First-principles data

EV93 gives bromine incorporated on the oxygen sublattice (2-fold site) in palmierite-type strontium orthovanadate (substituted fraction x = 1/16) a total magnetic moment per cell of 1.002 Bohr magnetons and a maximum local spin moment of 0.895 Bohr magnetons.
DFT (LDA) predicts that a neutral zinc vacancy (site 4 of 4) in ordered Cd0.2Zn0.8Te (Cm) (30-atom host supercell) (remark: doubtful) has a total magnetic moment per cell of 0.000 Bohr magnetons.